First-principles data

ZrTaSb (I4/mmm) | DFT (r2SCAN) | calculated density: 10.35 g/cm^3 | energy relative to competing phases: 13 meV per atom | cohesion energy: 5.94 eV atom⁻¹ | N(E_F): 0.45 per eV per atom